DFT results

| Crystal | System | Method | Remark | Binding energy to the surface (negative if bound) [eV] |
|---|---|---|---|---|
| HfCp2Cl2 adsorbed on amorphous SiO2 with 4.1 Si-CH3 per nm² | coverage 0.69 per nm², intact | HSE06-D3//r²SCAN+rVV10 | not checked against measurements; one small patch, and a learned potential made the glass | -0.84 |